Simulation summary

NaLiSrBr4 (space group Cm), at 1 GPa
functional: PET-OMAD-S (machine-learned potential)
volume per atom: 28.3 Å3/atom